{"compound": "Sc2InBN4", "space_group": "R-3m, #166", "method": "GGA-PBE", "me* [mₑ]": 0.60}
{"compound": "SnSi5", "space_group": "P21/m, #11", "method": "r²SCAN", "me* [mₑ]": 0.27}
{"compound": "Ba3SnS5", "space_group": "I4/mcm", "system": "+3% biaxial strain in the (001) plane", "method": "GGA-PBEsol", "me* [mₑ]": 0.66}
{"compound": "GaAlO3", "space_group": "R32, #155", "method": "AM05", "me* [mₑ]": 0.33}
{"compound": "BaPbAsI", "space_group": "Pmm2, #25", "method": "revTPSS", "remark": "doubtful: the gap is so narrow that the bands may be inverted", "me* [mₑ]": 0.62}
{"compound": "KInTe2", "space_group": "I4/mcm, #140", "system": "+1.5% isotropic strain within the (110) plane", "method": "GLLB-SC", "me* [mₑ]": 0.34}
{"compound": "arsenic pentaselenide", "space_group": "Fdd2, #43", "method": "PBE+D3(BJ)", "remark": "doubtful", "me* [mₑ]": 0.48}
{"compound": "monoclinic hafnium oxide", "space_group": "P21/c, #14", "method": "r²SCAN", "me* [mₑ]": 1.51}
{"compound": "cubic barium titanate", "space_group": "Pm-3m, #221", "method": "GGA-PBEsol", "me* [mₑ]": 0.56, "experimental value": "BaTiO3 (P4mm): electron mass 6.5 m_e"}
{"compound": "LaLuAl2O6", "space_group": "I-42m, #121", "system": "+1% isotropic strain within the (001) plane", "method": "GGA-PBEsol", "me* [mₑ]": 0.73}
{"compound": "KLaHf2O6", "space_group": "Amm2, #38", "method": "r²SCAN", "me* [mₑ]": 0.55}
{"compound": "SiO2", "space_group": "P6222", "system": "-3% biaxial strain in the (10-10) plane", "method": "GLLB-SC", "me* [mₑ]": 0.57, "experimental value": "SiO2 (amorphous): electron mass 0.5 m_e (film, tunnelling effective mass, thermally grown thin oxide, Fowler-Nordheim tunnelling)"}
{"compound": "HgZn5Te6", "space_group": "Cm, #8", "method": "LDA", "me* [mₑ]": 0.06}
{"compound": "CdMg3O4", "system": "nanosheet", "method": "RPBE", "me* [mₑ]": 0.51}
{"compound": "Li8TiGeO8", "space_group": "Amm2", "method": "PBEsol+U", "me* [mₑ]": 0.79}
{"compound": "Cu2InAlO4", "space_group": "P-3m1, #164", "system": "+0.8% isotropic strain within the (0001) plane", "method": "GGA-PBE", "me* [mₑ]": 0.54}
{"compound": "Y2InGaO6", "space_group": "P-6m2", "method": "GGA-PBE", "me* [mₑ]": 0.37}
{"compound": "ZrSi2GeO8", "space_group": "P-1, #2", "method": "LDA+U", "me* [mₑ]": 0.58}
{"compound": "MgCd2ZnTe4", "space_group": "P3m1, #156", "method": "GGA-PBEsol", "me* [mₑ]": 0.09}
{"compound": "CaLa3As3S", "space_group": "P-6m2, #187", "method": "GGA-PBEsol", "me* [mₑ]": 0.60}
{"compound": "SnGeSi2O8", "space_group": "Pmmm, #47", "system": "+2.4% [010] uniaxial strain", "method": "GGA-PBEsol", "me* [mₑ]": 0.29}
{"compound": "Na3AlP2", "space_group": "C2/c, #15", "system": "-1.5% isotropic strain within the (001) plane", "method": "GGA-PBEsol", "remark": "doubtful: it relaxed to a cell whose proportions differ from the given one's by over 8%", "me* [mₑ]": 0.49}
{"compound": "Ag2TaNbO6", "space_group": "R3", "system": "+1.2% biaxial strain in the (0001) plane", "method": "GGA-PBEsol", "me* [mₑ]": 0.67}
{"compound": "SnSi4C5", "space_group": "R3m, #160", "method": "GFN1-xTB (tight binding)", "me* [mₑ]": 0.66}